Simulation summary

Cd2Zn2S3Te (space group R3m) (biaxially strained by -3% in the (0001) plane) was studied in r2SCAN+D4, where its average volume per atom equals 23 Å3/atom.